Calculated properties

With B3LYP-D4/C-PCM with no outer waters, we obtain for aqueous [Au(OH)2(H2O)2]⁺ (square planar, singlet) a bond length R(Au–OH) of 1.949 angstrom and a bond length R(Au–OH₂) of 2.087 angstrom.
Calculations on a surface O atom (bonded to 2 Ti, and to Si of the adsorbate; 0.1 Å above the adsorbate-free surface's top heavy atom) beside the adsorbed product of the step SiMe3(NMe2) → SiMe3* + NMe2* on clean (110) face of TiO2 in the rutile structure (surface coverage 0.87 nm⁻²) with r²SCAN ΔSCF on r²SCAN+rVV10 geometries (remark: its lab check passed, but had no case like this; the product may have lower forms) yield an EB(O 1s) (adsorbate-free surface E_vac = 0, calibrated to one experimental line) of 536.52 eV, a ΔEB(O 1s) relative to the substrate line of 0.46 eV, an O 1s XPS shift due to initial-state effects, measured from the substrate's own peak of -0.26 eV and an O 1s core-level shift from the substrate line (final-state part only) of 0.72 eV.
With B3LYP-D4/C-PCM, we obtain for the first intermediate in the aqueous cleavage of the Si-O bond of Si(OH)2F-OSi(OH)3 (a cluster model of SiO2) by HF2⁻ with NH4⁺ (3 further explicit waters, etchant at 1 mol/L, its parts already together, associative path; at this point: adduct) a Si–O distance to the leaving group of 1.652 angstrom.
Calculations on SiH3N(CH3)2 on N(CH3)2-covered, Si-terminated CoSi2(111) (N(CH3)2 coverage 3.6 nm⁻²) (cell cross-section 1.12 nm^2) with r²SCAN+rVV10//rev-vdW-DF2 (remark: the same calculation in rev-vdW-DF2 missed its lab check on clean surfaces; it binds differently on the clean surface) yield a shift in adsorption energy vs. the clean surface (positive if weaker) of 0.64 eV.
Calculations on a pair made of an yttrium vacancy and an interstitial hydrogen atom (V_Y–H_i) in bixbyite yttrium oxide (energetically preferred configuration in each charge state) with r2SCAN meta-GGA (remark: not checked against measurements) yield a lowest principal value of the force dipole tensor at defect charge q = -2, Fermi level at the top of the valence band (positive when it dilates the crystal) of 1.8 eV, an intermediate principal value of the elastic dipole tensor (positive = expansive) for charge state -2, Fermi level at the VBM of 8.0 eV and a largest eigenvalue of the defect force-dipole tensor at charge -2, with the Fermi level at the valence band edge (positive when the defect expands the lattice) of 8.7 eV.
With scalar-relativistic r²SCAN, we obtain for an isolated pair of neutral Be and Sn atoms (lowest electronic state found, positive if the Sn end is positive) a dipole at 1.5 Å internuclear separation of -0.41 D, a dipole at 1.6 Å internuclear separation of -0.73 D, a dipole at 1.8 Å internuclear separation of -1.32 D, a dipole at 2 Å internuclear separation of -1.41 D and a dipole at 2.2 Å internuclear separation of -1.18 D.
With LAK ΔSCF on r²SCAN geometries, we obtain for a Zn atom (with a share of the trapped electrons; neighbours O at 1.95 and 2.18 Å; H at 1.97 Å; nearest metal In at 2.61 Å; 1.47 Å from the defect) at an O vacancy holding one H (charge -1; as H on metal; the missing O was bonded to 1 In, 1 Ga and 1 Zn; nearest metals Zn at 1.5 Å, Ga at 1.9 Å, In at 2.2 Å, Zn at 2.7 Å and In at 3.1 Å) in amorphous InGaZnO4 of low density (5.24 g/cm³) (remark: not checked against measurements; a learned potential made the glass; metals trap two of the electrons, and in HSE06 such forms are almost never as stable as charge +1; without the cell's charged background, about 0.2 eV higher per unit of positive charge) a Zn 2p XPS binding energy shift vs. the mean over Zn atoms in the defect-free film of 0.62 eV.
Calculations on the reaction Si-N + NH3 → Si-NH2 + H-N of one molecule with one Si-N bond in hydrogenated amorphous silicon carbonitride (SiCN:H) with 21% H (modelled as Si46N32C26H28) (mean over 3 typical bonds) with rev-vdW-DF2 on r²SCAN+rVV10 geometries (remark: barely checked against measurements; the glass is a bond-switching model; this glass's gap and easiest reactions may be those of defects; probably about 0.2 eV too low, to judge by coupled cluster on molecules; many such bonds gave no path; at some sites the attacked bond doesn't fully break; at some sites the search may have missed a lower form; at some sites a higher saddle may lie on the way; at some sites it includes the molecule's move from another atom, where it may react more easily) yield a reaction barrier measured from the molecule's most stable state beside the bond of 2.06 eV.
Calculations on the reaction Sc(CH3CH(CH2)CH3)Cp2* → ScCp2* + CH3CH(CH2)CH3* on Al/Sc-terminated Al3Sc(111) with optB88-vdW//rev-vdW-DF2 (remark: this method puts whole depositions too far uphill; a pose with a barely broken bond is lower) yield a ΔE_rxn (species adsorbed separately) of -0.55 eV.
With PBEsol ΔSCF on HSE06 geometries, we obtain for a Hf atom (bonded to 6 O at 2.02 to 2.54 Å; 2.1 Å from the defect's centre; 4.7 Å into the amorphous HfO2 from the interface) at an O vacancy (charge +1; spin moment 1 μB; 3.1 Å into the amorphous HfO2 from the interface) in a stack of amorphous HfO2 on amorphous Al2O3 (remark: atoms' shifts narrowly missed their lab check; one small model of the interface; the mean of any spin-split line; includes a move of the unpaired electrons, which photoemission may not show; the frozen core made Hf's shifts 21% too large in test molecules) a Hf 4f core-level shift relative to the same atom in the defect-free structure of 0.31 eV.
With r2SCAN meta-GGA, we obtain for Mg and Ti co-doped wurtzite GaN (16.7% and 16.7% of cation sites, respectively) ((0001) film, -2% biaxial strain, one Ga32Mg8Ti8N48 SQS) (remark: the same calculation in r2SCAN+rVV10 missed its lab check) a high-frequency dielectric constant perpendicular to the c axis of 5.71 and an ε∞ (E ∥ c) of 5.99.
With HSE06 hybrid DFT, we obtain for Y2MgGe2 (No. 127) (r²SCAN geometry) a Sharvin conductance per unit area through the (001) plane of 0.259 ×10¹⁵ S/m², a Sharvin conductance per unit area through the (100) plane of 0.171 ×10¹⁵ S/m², a Sharvin conductance per unit area through the (110) plane of 0.163 ×10¹⁵ S/m², a Sharvin conductance per unit area through the (101) plane of 0.250 ×10¹⁵ S/m² and a Sharvin conductance per unit area through the (111) plane of 0.239 ×10¹⁵ S/m².
With r2SCAN meta-GGA, we obtain for a pair made of substitutional zinc on the aluminum site and a nitrogen vacancy (Zn_Al–V_N) in wurtzite aluminum nitride (No. 186) (energetically preferred configuration in each charge state) (remark: not checked against measurements) a P_min (q = 0), lowest principal value of the elastic dipole tensor Pij (P > 0 for expansion) of -0.8 eV, a middle principal value of the elastic dipole tensor Pij at q = 0 (positive = expands the crystal) of 1.2 eV and a P1 in the 0 charge state (elastic dipole principal values ordered P1 ≥ P2 ≥ P3, positive for dilatation of the crystal) of 2.1 eV.
With DFT (PBEsol), we obtain for the band of the antisymmetric B-H stretch of BH2 bonded to Si (one mode per cell) at the reacting site after the step BH3(g) → BH2* + H* (at an adatom and the nearest rest atom (bare Si and bare Si)) on clean Si(111)-2×2 with adatoms (1.5 nm² cell) (remark: not checked against measurements; the product may have lower forms) an IR intensity per cell with the field normal to the surface of 0.0 km/mol.
Calculations on an O atom (bonded to 1 In, 1 Ga and 1 Zn; 3.83 Å from the defect) at interstitial H (charge +1; as a hydroxyl; nearest metals Zn at 2.4 Å, Zn at 2.5 Å, Ga at 2.6 Å, Zn at 2.7 Å and In at 2.7 Å) in amorphous In-Ga-Zn-O (In:Ga:Zn = 1:3:2) with HSE06 on r²SCAN geometries (remark: such values missed their lab check; a learned potential made the glass) yield a C_Q(¹⁷O) of 5.59 MHz.
Calculations on the etch step (*O)2SiF2 + COF2(g) → (*O)SiF3 + *OCOF (COF2 breaking the Si-O back bond; once the site has reacted with 1 HF) on amorphous SiO2 with 4.1 OH per nm² (at the Si that starts bonded to F at 1.57, F at 1.58, O at 1.59 and O at 1.61 Å, whose 1.61 Å bond breaks, 1.45 nm² cell) with transition-state theory on HSE06-D3(BJ)//r²SCAN+rVV10 with a CCSD(T) cluster correction (remark: r2SCAN+rVV10 missed its lab check on barriers; one patch of a glass that a learned potential made; one site of one small amorphous model; the surface is metastable, as it has a lower form) yield a decadic logarithm of the barrier-crossing frequency per vacant site in s⁻¹ from the gas at 1 Torr and 25 °C of -27.9, a decadic logarithm of the barrier-crossing frequency per vacant site in s⁻¹ from the gas at 1 Torr and 250 °C of -15.8, a decadic logarithm of the barrier-crossing frequency per vacant site in s⁻¹ from the gas at 1 Torr and 600 °C of -9.1, a decadic logarithm of the barrier-crossing rate constant in s⁻¹ from the adsorbed state at 25 °C of -25.0, a decadic logarithm of the barrier-crossing rate constant in s⁻¹ from the adsorbed state at 250 °C of -9.6 and a decadic logarithm of the barrier-crossing rate constant in s⁻¹ from the adsorbed state at 600 °C of -1.4.
With r²SCAN+rVV10, we obtain for Mg and Zr co-doped wurtzite AlN (16.7% and 16.7% of cation sites, respectively) ((0001) film, -3% biaxial strain, one Al32Mg8Zr8N48 SQS) (remark: not checked against measurements) an a-axis length of 3.146 angstrom and a c-axis lattice parameter of 5.181 angstrom.
With r²SCAN-D4//ωB97X-D3(BJ), we obtain for the gas-phase dissociative ionization e⁻ + Zr(MeCp)2(OMe) → Zr(MeCp)(OMe)⁺ + MeCp + 2 e⁻ (remark: not checked against measurements) a 0 K thermochemical limit for the reaction of 9.88 eV.
With LC-ωPBE-D3(BJ)/SMD//B3LYP-D4, we obtain for the aqueous cleavage of the Ti-N bond of Ti(OOH)(OH)2-NHTi(OH)3 (a cluster model of titanium nitride in peroxide) by HO2⁻ (keeping its O-O bond) (microsolvated by 3 extra waters, 1 mol/L etchant, metal binds the entering ligand first) (remark: this method missed its lab check; includes the metal's uptake of water; the metal may hold too few waters; forms with a further bridge, which can be much lower, were left out) a ΔG‡ of TS4 (Ti–N bond scission) measured from the separated reactants at 25 °C of -32.5 kJ mol⁻¹ and a relative Gibbs energy of the post-reaction complex (25 °C, separated reactants as zero) of -113.2 kJ mol⁻¹.
With r2SCAN meta-GGA, we obtain for the (30-32)[1-210] symmetric tilt grain boundary in hcp Re a distance from the centre of the largest interstitial void to the nearest atomic nucleus of 2.15 angstrom.
Calculations on Gd impurity replacing Hf at the 180° DW on (100) in the polar o-phase (Pca2_1) of Hf0.5Zr0.5O2 (with the tetragonal pattern reversed and the polar layers in register, cations ordered in planes that alternate along c, charge -1, defect at (0, 0, 0) of the non-polar parent's cell, one defect per 51 Å² of wall, wall moving with oxygen crossing the cation plane) with r²SCAN on r²SCAN+rVV10 geometries (remark: not checked against measurements; uncorrected for its images' field, which can attract the wall) yield an energy barrier for the DW to step through the point defect, easy direction of motion of 0.010 eV, an energy barrier for the domain wall to step through the defect in the harder direction of 0.211 eV, a maximum cumulative energy rise as the domain wall passes the defect, easier direction of 0.311 eV and an overall energy barrier for the domain wall to pass the defect, harder direction of 0.325 eV.
Calculations on the gas-phase dissociative ionization e⁻ + GeMe3(OPh) → GeMe2(OPh) + CH3⁺ + 2 e⁻ with B2GP-PLYP-D3(BJ)//ωB97X-D3(BJ) (remark: not checked against measurements) yield a 0 K thermochemical limit for the reaction of 13.15 eV.
With PBEsol (partly with r²SCAN force constants) + T-matrix and Boltzmann transport, we obtain for an interstitial fluorine atom (F_i) in zinc-blende Ge0.5Si0.5 (ordered structure, -1 charge state, defect concentration 1×10²⁰ cm⁻³, electron-phonon scattering neglected) (remark: the same calculation in r2SCAN missed its lab check on dopants that give free carriers; the real, disordered material conducts heat much less well) a κph at 300 K for a 20 nm phonon-boundary scattering length of 8.23 W/(m·K), a κph at 300 K for a 100 nm phonon-boundary scattering length of 18.6 W/(m·K) and a κph at 300 K for a 1000 nm phonon-boundary scattering length of 39.1 W/(m·K).
With PBE0-D3(BJ)//ωB97X-D3(BJ), we obtain for the gas-phase ion-pair formation e⁻ + CH3CF=CH2 → CH2=CF⁻ + CH3⁺ + e⁻ (parent molecule: 2-fluoropropene) (remark: not checked against measurements) a 0 K thermochemical limit for the reaction of 13.14 eV.
Calculations on interstitial H near the interface of SiO2 on Si(001) (model 2) (5.3 Å into the amorphous SiO2 from interface 1, bonded to 1 O at charge +1, bonded to 1 Si at charge -1, Fermi level at the VBM of Si, against H2 molecules) with HISS (remark: one site in one model; its depth differs with its charge; not checked against measurements) yield a formation energy of the -1 charge state of 3.04 eV.
Calculations on a Ga atom (bonded to 4 O; 3.17 Å from the defect) at interstitial H (charge +1; as a hydroxyl; nearest metals Ga at 2.4 Å, In at 2.6 Å, In at 2.9 Å, Zn at 3.0 Å and Ga at 3.1 Å) in amorphous In-Ga-Zn-O (In:Ga:Zn = 2:3:1) with HSE06 on r²SCAN geometries (remark: such values missed their lab check; a learned potential made the glass; includes a lasting rearrangement of the glass) yield a ⁷¹Ga NMR quadrupolar coupling parameter C_Q of 22.2 MHz.
With PBEsol ΔSCF on r²SCAN+rVV10 geometries, we obtain for a surface Ni atom (bonded to 4 Si, and to Cl of the adsorbate; 0.1 Å above the adsorbate-free surface's top heavy atom; one of 2 alike) beside intact adsorbed MoCl5 on bare NiSi(010), in the setting Pnma, whose b is the shortest axis (coverage 0.89 per nm²) (remark: its lab check passed, but had no case like this; the thin slab distorts; the surface is metastable, as it has a lower form; partly dissociated, with a bond stretched by over 18%; at best metastable, as a reacted form is lower) a ΔEB(Ni 2p3/2) relative to the substrate line of -0.86 eV.
Calculations on monoclinic (P21/c) ZrO2 with Al on 12.5% of the cation sites and compensating vacancies on 3.12% of the O sites, with the dopants filling adjacent cation planes in turn, normal to the polar phase's a axis (no applied stress or strain, modeled with a Zr28Al4O62 cell) with DFT-LDA (remark: not checked against measurements) yield an ε∞ (mean) of 5.05.
Calculations on an O atom (bonded to 2 Si at 1.64 to 1.65 Å with an angle of 152°; 1.5 Å from the defect's centre; 1.0 Å into the amorphous SiO2 from the interface) at a Ge vacancy (charge 0; 0.5 Å into the Si0.75Ge0.25 from the interface) in a stack of SiO2 on Si0.75Ge0.25(001) strained to Si with PBEsol ΔSCF on HSE06 geometries (remark: atoms' shifts narrowly missed their lab check; one small model of the interface; the alloy is an ordered stand-in; atoms move off their sites) yield an O 1s XPS peak shift toward higher binding energy from the average position inside the amorphous SiO2 before the defect is introduced of -0.59 eV, an initial-state component of the O 1s binding-energy shift, referenced to the average peak position inside the pristine a-SiO2 of 0.28 eV and a core-hole relaxation contribution to the O 1s chemical shift vs. the defect-free a-SiO2 interior average of -0.87 eV.
With PBE0-D3(BJ), we obtain for gaseous CH3N(CH3)CHCH2 a shortest C-H distance of 1.080 angstrom, a longest C-H bond length of 1.10 angstrom, a C-C distance of 1.34 Å, a shortest C-N distance of 1.370 angstrom and a longest C-N bond length of 1.44 angstrom.
Calculations on a pair of neutral Xe and Os atoms in vacuum (lowest-lying electronic state obtained) with scalar-relativistic r²SCAN yield an energy difference ΔE between the second-lowest and lowest electronic configurations found at a separation of 0.4 Å of 0.06 eV, an energy difference ΔE between the second-lowest and lowest electronic configurations found at a separation of 0.6 Å of 0.21 eV, an energy difference ΔE between the second-lowest and lowest electronic configurations found at a separation of 0.7 Å of 0.36 eV, an energy difference ΔE between the second-lowest and lowest electronic configurations found at a separation of 1.2 Å of 0.14 eV, an energy difference ΔE between the second-lowest and lowest electronic configurations found at a separation of 1.3 Å of 0.91 eV and an energy difference ΔE between the second-lowest and lowest electronic configurations found at a separation of 1.4 Å of 0.93 eV.
With PBEsol ΔSCF on r²SCAN+rVV10 geometries, we obtain for a surface Hf atom (bonded to 7 O; 1.8 Å below the adsorbate-free surface's top heavy atom) beside intact adsorbed Hf(OMe)4 on hydroxyl-covered monoclinic HfO2(-111) with OH densities of 2.3 nm⁻² (terminal) and 2.3 nm⁻² (bridging) (surface coverage 0.76 nm⁻²) (remark: its lab check passed, but had no case like this; a bond of the surface opens; less sure for a transition metal in a compound) a ΔEB(Hf 4f7/2) relative to the substrate line of 0.01 eV.